According to r2SCAN+U, Cu3Co3Te2O12 (space group I213) has a ΔHf of -1.13 eV atom⁻¹. At the r2SCAN+rVV10 level, Sn₅O₆ (space group P2₁/c) shows a ΔHf of -1.43 eV atom⁻¹. At the optB86b-vdW level, TiScSe₄ (space group P2/m) shows a ΔHf of -1.22 eV atom⁻¹. At the HSE06 hybrid DFT level, TiLa₅Rb₁₈Sb₁₂O₃₆ (space group Cm) shows a ΔHf of -1.94 eV atom⁻¹. According to r2SCAN+rVV10, VCdO₃Cl (space group Pnma) has a ΔHf of -2.10 eV atom⁻¹. At the r2SCAN meta-GGA level, RhSi (space group Pnma) shows a ΔHf of -0.84 eV atom⁻¹. As measured, RhSi (P213) has a formation enthalpy of -122.17 kJ/mol. According to r2SCAN meta-GGA, Na₃La₂B₃O₉ (space group Amm2) has a ΔHf of -2.87 eV atom⁻¹. According to r2SCAN meta-GGA, Ru₂CeB (space group Pnma) has a ΔHf of -0.45 eV atom⁻¹. At the r2SCAN+rVV10 level, Lu₃SbO₇ (space group Cmcm) shows a ΔHf of -3.27 eV atom⁻¹. At the HSE06 hybrid DFT level, Zn₂HgMgS₄ (space group I4̄2m) shows a ΔHf of -0.93 eV atom⁻¹. According to r2SCAN meta-GGA, zirconium mononitride (space group P6₃/mmc) has a ΔHf of -1.81 eV atom⁻¹. In experiments on ZrN (Fm-3m), the formation enthalpy is -368.4 kJ/mol (298 K). At the r2SCAN meta-GGA level, Co₂Y₂Si₂C (space group C2/m) shows a ΔHf of -0.68 eV atom⁻¹.